Simulation summary

formula, symmetry, case, functional, remark, result, measured
WMoSe4, Pm, "2D sheet, 2 layers", HSE06@PBE, doubtful, conduction band minimum below the vacuum level 3.50 eV, -
Ni2MnFe, P4/mmm, "(110) surface, 5.6 Å film", GGA-PBE, doubtful, γ_surf 1.99 J/m2, -
3R-indium monoselenide, -, "neutral Se monovacancy (site 2 of 2), 28-atom cell, In-rich", PBE+D3(BJ), -, defect formation enthalpy ΔH_f 1.25 eV, -
Al6PSb4As, Pm, -, r²SCAN, -, electron band mass 0.22 m_0, -
MgZn2Se3, Imm2, "(010) surface, 18.3 Å film", GGA-PBE, doubtful: it includes the strain energy of another functional's geometry, γ_surf 0.32 J/m2, -
P (phosphorus), -, "Ge substitutional in a sheet, 1 in 32", LDA, -, total spin moment per cell 1 μ_B; maximum local spin moment 0.121 μ_B, -
HfTiS2Se2, P2/m, "neutral antisite Ti on the Hf sublattice, 24-atom cell", LDA, -, density of states within about 0.4 eV of the Fermi energy 0.223 states/eV per atom, -
(11-20) Y2Sc2Si3 surface, P-6m2, 7.1 Å film, r²SCAN, -, density of states within about 0.2 eV of the Fermi energy 0.744 states/eV per atom, -
(100) o-hafnia surface, Pca21, 10.5 Å film, HSE03, "doubtful: the cells may differ in a second way, such as a distortion that only some of them made, so their differences needn't come from the stated change", calculated lowest direct bandgap 5.338 eV, bulk HfO2 (phase not stated): smallest direct gap = 5.9 eV
NbWS4, Cm, "2D sheet, 1 layer", GGA-PBE, -, density of states within about 0.2 eV of the Fermi energy 0.479 states/eV per atom, -
NiS (nickel monosulfide), P-3m1, "neutral antisite S on the Ni sublattice, 36-atom cell, Ni-rich", SevenNet-l3i5 (machine-learned potential), -, defect formation enthalpy ΔH_f 2.99 eV, -
(0001) α-gallium(III) oxide surface, R-3c, 9.0 Å film, PET-OMAD-S (machine-learned potential), -, γ_surf 1.08 J/m2, -
In2AsSb, P3m1, -, RPBE+D3, -, atomic volume 32.7 A^3/atom, -
Ge3Sn, P21/m, "(010) surface, 6.2 Å film, hydrogen-capped", GGA-PBEsol, -, ionisation energy 4.97 eV, -
Nb2SeS3Br4, Cm, -, rev-vdW-DF2, -, electron band mass 1.27 m_0, -
Ge3Si3N8, P-6, "Al at the Si position, 1 in 6", LDA, "doubtful: the moment doesn't fit the electron count, so bands are partly filled on this k-mesh", total spin moment per cell 0.777 μ_B; maximum local spin moment 0.175 μ_B, -
Ag8Br2SI5, P3m1, far pair, revPBE+D3(BJ), -, calculated largest energy gap near the Fermi level 1.233 eV; calculated electronic gap between occupied and empty levels 0.000 eV, -
HfTi5N6, P-1, "O substituting for N (next to 2 Hf and 4 Ti), 1 in 12", GGA-PBEsol, -, "a-axis length 3.017 Å; unit cell dimension b 5.233 Å; lattice parameter c 7.961 Å; ⟨d_NN⟩ (dopant site, 6-fold coordination) 2.212 Å; relative change in volume per atom 0.232 %", -
Si2CGe, Pmn21, "(100) surface, 8.4 Å film", GGA-PBEsol, doubtful: it includes the strain energy of another functional's geometry, γ_surf 0.83 J/m2, -
ReRu, R-3m, "(11-20) surface, 8.1 Å film", PET-OMAD-S (machine-learned potential), -, γ_surf 3.24 J/m2, -
α-sodium metaaluminate, R-3m, "Ge at the Al position, 1 in 16", PET-MAD-S 1.6 (machine-learned potential), -, ΔE_sub 5.20 eV, -
L21 NbFe2Al, -, "neutral antisite Nb on the Al sublattice, 32-atom cell, from the pure elements", optB86b-vdW, doubtful, defect formation enthalpy ΔH_f 1.99 eV, -
SbAsO5, C2/c, -, SevenNet-l3i5 (machine-learned potential), -, bulk modulus B 75 GPa, -
MgGeN2 (magnesium germanium nitride), R-3m, "O at the N position, 1 in 14", PBE+D3(BJ), doubtful: it includes the strain energy of another functional's geometry, ΔE_sub -1.40 eV, -